Calculated properties

ZrSi2O6 (C222) by DFT-LDA → electron effective mass 0.60 electron masses